tetragonal lanthanum disilicide [I41/amd, No. 141], La-rich by 0.2 at.% | r2SCAN + transition-state theory with r2SCAN vibrations (remark: this method missed its lab check on diffusion in compounds; leaves out a mechanism that could be faster; a lower path may exist) | E_a of La net-transport diffusivity (not tracer) at 300 °C, ⊥ c: 4.11 eV | base-10 logarithm of the in-plane (basal) diffusion coefficient of La for net transport rather than tracer motion, in cm²/s, at 100 °C: -54.6 | base-10 logarithm of the in-plane (basal) diffusion coefficient of La for net transport rather than tracer motion, in cm²/s, at 300 °C: -35.2 | base-10 logarithm of the in-plane (basal) diffusion coefficient of La for net transport rather than tracer motion, in cm²/s, at 400 °C: -29.8 | frequency factor D_0 for net lanthanum transport perpendicular to the c axis (not tracer diffusion): 8 cm²/s | basal-plane activation volume ΔV* of the net-transport diffusion coefficient of La (not the tracer coefficient): 2.59 atomic volumes